{"formula": "clean (111) facet of Cu", "case": "reaction [C6H6N]* + Hf(MeCp)2Me2 → Me* + [C6H6N]Hf(MeCp)2Me (Hf(MeCp)2Me2 = dimethylbis(methylcyclopentadienyl)hafnium) at a full inhibitor layer of aniline (bound by aniline → C6H6N* + ½ H2; 5.4 per nm²), less one molecule per cell,, 1.48 nm² cell, gas at 10 Pa", "xc": "transition-state theory on optB88-vdW//r²SCAN+rVV10", "remark": "not checked against measurements; a surface atom is drawn up, over an unknown barrier; with estimated vibrations", "Arrhenius activation energy for product desorption into the gas phase at 250 °C [eV]": 1.26, "common logarithm of k_des in s⁻¹ for the volatile product at 250 °C": 6.8}
{"formula": "OH-terminated amorphous SiO2 (4.1 OH nm⁻²)", "case": "reaction O-H* + Ru(EtCp)(NC4H4) → O-Ru(EtCp)* + pyrrole (Ru(EtCp)(NC4H4) = (ethylcyclopentadienyl)(pyrrolyl)ruthenium) at a full inhibitor layer of (dimethylamino)trimethylsilane (bound by SiMe3(NMe2) + H* → SiC3H9* + C2H7N; 2.8 per nm²), less one molecule per cell,, 1.45 nm² cell, gas at 10 Pa", "xc": "transition-state theory on optB88-vdW//r²SCAN+rVV10", "remark": "not checked against measurements; one patch of a glass that a learned potential made; the slab has a lower form; with estimated vibrations", "Arrhenius activation energy for product desorption into the gas phase at 250 °C [eV]": 1.21, "common logarithm of k_des in s⁻¹ for the volatile product at 250 °C": 6.1}
{"formula": "clean (110) facet of W", "case": "reaction [C6H5N]H* + Hf(OiPr)4 → [C6H5N]Hf(OiPr)3* + iPrOH (Hf(OiPr)4 = tetraisopropoxohafnium) at a full inhibitor layer of aniline (bound by aniline → C6H6N* + ½ H2; 2.7 per nm²), 1.48 nm² cell, gas at 10 Pa", "xc": "transition-state theory on r²SCAN+rVV10", "remark": "not checked against measurements; the separated products may be too high; with estimated vibrations", "Arrhenius activation energy for product desorption into the gas phase at 250 °C [eV]": 1.01, "log10(ν_des / s⁻¹) of the gaseous product at 250 °C": 16.8, "common logarithm of k_des in s⁻¹ for the volatile product at 250 °C": 7.0}
{"formula": "OH-covered m-HfO2(-111) (terminal hydroxyls: 2.3 nm⁻², bridging hydroxyls: 2.3 nm⁻²)", "case": "reaction Mo(CO)6 → Mo(CO)5* + CO, 1.31 nm² cell, gas at 10 Pa", "xc": "transition-state theory on rev-vdW-DF2//r²SCAN+rVV10", "remark": "not checked against measurements; with estimated vibrations", "Arrhenius activation energy for product desorption into the gas phase at 250 °C [eV]": 0.52, "common logarithm of k_des in s⁻¹ for the volatile product at 250 °C": 10.8}
{"formula": "hydroxylated monoclinic ZrO2(-111), with 4.5 bridging OH per nm², carrying the product of O-H* + Ru(cymene)(chd) → O-Ru(cymene)(chd·H)*", "case": "reaction Ru(cymene)(chd·H)* + H2 → RuH(cymene)* + chd·H2, 1.33 nm² cell, gas at 10 Pa", "xc": "transition-state theory on HSE06-D3(BJ)//r²SCAN+rVV10", "remark": "not checked against measurements", "Arrhenius activation energy for product desorption into the gas phase at 250 °C [eV]": 0.99, "common logarithm of k_des in s⁻¹ for the volatile product at 250 °C": 8.6}
{"formula": "amorphous Si3N4 with 4.3 NH2 and 4.3 NH per 100 Å² of surface", "case": "reaction C4H7O2* + H2O → nPrCOOH + OH* at a full inhibitor layer of butanoic acid (bound by nPrCOOH + NH2* → C4H7O2* + NH3; 4.3 per nm²), 1.16 nm² cell, gas at 10 Pa", "xc": "transition-state theory on ωB97M-V//r²SCAN+rVV10", "remark": "r2SCAN+rVV10 missed its lab check on layers' densities and losses; its edge-sharing tetrahedra may be unusually reactive; one patch of a glass that a learned potential made; the slab has a lower form; with estimated vibrations", "Arrhenius activation energy for product desorption into the gas phase at 250 °C [eV]": 0.53, "common logarithm of k_des in s⁻¹ for the volatile product at 250 °C": 12.4}
{"formula": "amorphous MoO3 with 4.1 OH per nm² (a model of molybdenum's native oxide)", "case": "reaction O-H* + Ru(EtCp)2 → O-Ru(EtCp)* + EtCpH (Ru(EtCp)2 = bis(ethylcyclopentadienyl)ruthenium) at a full inhibitor layer of pyridine (bound by pyridine → C5H4N* + H*; 2.0 per nm²), 1.46 nm² cell, gas at 10 Pa", "xc": "transition-state theory on r²SCAN+rVV10", "remark": "not checked against measurements; a structure isn't fully relaxed; one patch of a glass that a learned potential made; with estimated vibrations", "Arrhenius activation energy for product desorption into the gas phase at 250 °C [eV]": 1.04, "log10(ν_des / s⁻¹) of the gaseous product at 250 °C": 18.7, "common logarithm of k_des in s⁻¹ for the volatile product at 250 °C": 8.7}
{"formula": "hydroxylated rutile SnO2(110), with 4.7 terminal OH and 4.7 bridging OH per nm²", "case": "reaction O-H* + Ru(EtCp)2 → O-Ru(EtCp)* + EtCpH (Ru(EtCp)2 = bis(ethylcyclopentadienyl)ruthenium) at a full inhibitor layer of (dimethylamino)trimethylsilane (bound by SiMe3(NMe2) + H* → SiC3H9* + C2H7N; 2.3 per nm²), less one molecule per cell,, 1.29 nm² cell, gas at 10 Pa", "xc": "transition-state theory on r²SCAN+rVV10", "remark": "not checked against measurements; sensitive to the slab's thickness; with estimated vibrations", "Arrhenius activation energy for product desorption into the gas phase at 250 °C [eV]": 1.58, "log10(ν_des / s⁻¹) of the gaseous product at 250 °C": 17.3, "common logarithm of k_des in s⁻¹ for the volatile product at 250 °C": 2.1}
{"formula": "amorphous WO3 with 4.1 OH per nm² (a model of tungsten's native oxide), carrying the product of O-H* + Mo(cht)(CO)3 → O-Mo(CO)3(cht·H)*", "case": "reaction Mo(CO)3(cht·H)* + H2 → MoH(CO)3* + cht·H2, 1.46 nm² cell, gas at 10 Pa", "xc": "transition-state theory on HSE06-D3(BJ)//r²SCAN+rVV10", "remark": "not checked against measurements; one patch of a glass that a learned potential made; other bonds change too; the precursor's own reaction is doubtful", "Arrhenius activation energy for product desorption into the gas phase at 250 °C [eV]": 0.83, "common logarithm of k_des in s⁻¹ for the volatile product at 250 °C": 10.6}
{"formula": "clean (0001) facet of Ru", "case": "reaction C6H18NSi2* + H2 → SiMe3(NHSiMe3) + H* at a full inhibitor layer of hexamethyldisilazane (bound by SiMe3(NHSiMe3) → Si2C6H18N* + ½ H2; 1.9 per nm²), 1.57 nm² cell, gas at 10 Pa", "xc": "transition-state theory on optB88-vdW//r²SCAN+rVV10", "remark": "r2SCAN+rVV10 missed its lab check on layers' densities and losses", "Arrhenius activation energy for product desorption into the gas phase at 250 °C [eV]": 1.20, "common logarithm of k_des in s⁻¹ for the volatile product at 250 °C": 6.0}
{"formula": "clean TiN (100) facet", "case": "reaction [C8H17O3P]H* + MoCl5 → [C8H17O3P]MoCl4* + HCl at a full inhibitor layer of octylphosphonic acid (bound by OctPO3H2 → PC8H18O3* + ½ H2; 5.0 per nm²), 1.78 nm² cell, gas at 10 Pa", "xc": "transition-state theory on r²SCAN+rVV10", "remark": "not checked against measurements; with estimated vibrations", "Arrhenius activation energy for product desorption into the gas phase at 400 °C [eV]": 0.54, "log10(ν_des / s⁻¹) of the gaseous product at 400 °C": 16.7, "common logarithm of k_des in s⁻¹ for the volatile product at 400 °C": 12.6}
{"formula": "wurtzite CoO(0001) with 5.7 bridging OH per nm² (a model of cobalt's native oxide)", "case": "reaction C3H9OSi* + H* → C3H10OSi at a full inhibitor layer of (dimethylamino)trimethylsilane (bound by SiMe3(NMe2) + H* → SiC3H9* + C2H7N; 2.8 per nm²), 1.40 nm² cell", "xc": "transition-state theory on HSE06-D3(BJ)//r²SCAN+rVV10", "remark": "r2SCAN+rVV10 missed its lab check on layers' densities and losses", "Arrhenius activation energy for product desorption into the gas phase at 250 °C [eV]": 1.27, "common logarithm of k_des in s⁻¹ for the volatile product at 250 °C": 5.5}
{"formula": "OH-terminated amorphous Ta2O5 (4.7 OH nm⁻²)", "case": "reaction [C4H10O3P]* + Ru(tmm)(CO)3 → [C4H10O3P]Ru(tmm)(CO)2* + CO (Ru(tmm)(CO)3 = tricarbonyl(trimethylenemethane)ruthenium) at a full inhibitor layer of butylphosphonic acid (bound by BuPO3H2 + OH* → PC4H10O3* + H2O; 4.7 per nm²), 1.27 nm² cell, gas at 10 Pa", "xc": "transition-state theory on rev-vdW-DF2//r²SCAN+rVV10", "remark": "not checked against measurements; one patch of a glass that a learned potential made; the separated products may be too high; the slab has a lower form; with estimated vibrations", "Arrhenius activation energy for product desorption into the gas phase at 250 °C [eV]": 0.09, "common logarithm of k_des in s⁻¹ for the volatile product at 250 °C": 11.7}
{"formula": "Cu2O(100) with 5.6 bridging OH per nm² (a model of copper's native oxide), carrying the product of O-H* + Ru(dmpd)2 → O-Ru(dmpd)* + Hdmpd", "case": "reaction Ru(dmpd)* + H2 → RuH* + Hdmpd, 1.43 nm² cell, gas at 10 Pa", "xc": "transition-state theory on r²SCAN+rVV10", "remark": "not checked against measurements; the precursor's own reaction is doubtful; the reference surface relaxed to a lower form", "Arrhenius activation energy for product desorption into the gas phase at 250 °C [eV]": 2.54, "log10(ν_des / s⁻¹) of the gaseous product at 250 °C": 20.7, "common logarithm of k_des in s⁻¹ for the volatile product at 250 °C": -3.8}
{"formula": "Si(100)-(2×1), with one NH2 and one H on each dimer, and every NH2 on the same side of the row", "case": "reaction N-H* + HfCl4 → N-HfCl3* + HCl at a full inhibitor layer of butanethiol (bound by BuSH + NH2* → C4H9S* + NH3; 3.4 per nm²), less one molecule per cell,, 1.18 nm² cell, gas at 10 Pa", "xc": "transition-state theory on r²SCAN+rVV10", "remark": "not checked against measurements; with estimated vibrations", "Arrhenius activation energy for product desorption into the gas phase at 250 °C [eV]": 0.23, "log10(ν_des / s⁻¹) of the gaseous product at 250 °C": 14.6, "common logarithm of k_des in s⁻¹ for the volatile product at 250 °C": 12.3}
{"formula": "clean c-TaN(100), distorted", "case": "reaction C2H3O2* + H2 → AcOH + H* at a full inhibitor layer of acetic acid (bound by AcOH → C2H3O2* + ½ H2; 5.2 per nm²), 1.54 nm² cell, gas at 10 Pa", "xc": "transition-state theory on optB88-vdW//r²SCAN+rVV10", "remark": "r2SCAN+rVV10 missed its lab check on layers' densities and losses; a structure isn't fully relaxed; the ideal slab's distortion is peculiar to this cell", "Arrhenius activation energy for product desorption into the gas phase at 250 °C [eV]": 1.80, "common logarithm of k_des in s⁻¹ for the volatile product at 250 °C": 0.8}
{"formula": "clean (111) facet of Pt", "case": "reaction C4H10O3P* + H2O → BuPO3H2 + OH* at a full inhibitor layer of butylphosphonic acid (bound by BuPO3H2 → PC4H10O3* + ½ H2; 4.8 per nm²), 1.67 nm² cell, gas at 10 Pa", "xc": "transition-state theory on r²SCAN+rVV10", "remark": "this method missed its lab check on layers' densities and losses; other bonds change too", "Arrhenius activation energy for product desorption into the gas phase at 250 °C [eV]": 1.71, "log10(ν_des / s⁻¹) of the gaseous product at 250 °C": 20.7, "common logarithm of k_des in s⁻¹ for the volatile product at 250 °C": 4.3}